crystal & symmetry & case & theory & remark & result & lab value \\
\hline
PdTiMoSe6 & Cm, No. 8 & nanosheet, 1 layer thick & PBE+D3(BJ) & doubtful & density of states within about 0.2 eV of the Fermi level 0.177 states/eV per atom & - \\
CoFe & Cmmm, No. 65 & (100) facet, film thickness 8.3 Å & MEAM (force field) & - & surface energy 2.5 J/m2 & - \\
Ga3AlAs4 & Cm, No. 8 & - & DFT-PBE & - & shortest distance between two atoms 2.483 Å & - \\
diantimony trisulfide (Sb2S3) & R-3m, No. 166 & nanosheet, 3L & LDA (VWN) & - & calculated smallest direct gap 0.308 eV & bulk Sb2S3 (Pnma): smallest direct gap 1.72 eV (single crystal, direct, optical absorption) \\
yttrium platinum bismuth (YPtBi) & F-43m, No. 216 & platinum-site nickel, on 1 of 8 sublattice sites & DFT-PBE & - & calculated gap between filled and empty levels 0.000 eV & - \\
Mn3Ir & P63/mmc & (0001) surface, 4.0 Å film & vdW-DF-cx & doubtful & calculated band gap 0.0 eV & bulk Mn3Ir (L12 (AuCu3 type), Pm-3m): band gap 0 eV (metallic, no gap) \\
InCu2Sb & P-6m2 & (11-20) surface, 8.4 Å film & DFT-PBE & - & surface energy 0.8 J/m2 & - \\
HfSSe & P-3m1, No. 164 & - & PBE+D3(BJ) & - & calculated gap between filled and empty levels 0.152 eV & - \\
Re2CrMoO12 & I4/mmm, No. 139 & - & DFT-PBE & doubtful: the cell and its end members may not have kept one structure & energy of mixing from ReMoO6 and ReCrO6 in the P4/mmm structure -12.47 meV/atom & - \\
PbSnS2 & Amm2, No. 38 & neutral sulfur on the lead site, 24 atoms/cell & mBJ & - & net spin moment of the cell 2 μB; largest spin moment on one atom 0.778 μB & - \\
bismuth selenide chloride (BiSeCl) & Pnma, No. 62 & - & DFT-r2SCAN & doubtful: it includes the strain energy of another functional's geometry & formation energy -0.8 eV/atom & - \\
ScInO3 & R-3, No. 148 & (0001) facet, film thickness 14.2 Å & r2SCAN+rVV10 & - & surface energy 1.6 J/m2 & - \\